Computed values

monoclinic ZrO2 (P21/c), Ti on Zr's site next to interstitial O, charge -1, spin 1/2, about C1 symmetry, nucleus: Zr with 7 O at 2.06 to 2.28 Å, 3.2 Å from the atom with the most spin
functional: DD-PBE0 on HSE06 geometries
remark: this charge is never the stable one; the isotropic part lacks core polarization
anisotropic component (A∥ − A_iso)/2 of the ⁹¹Zr hyperfine tensor: 0.23 MHz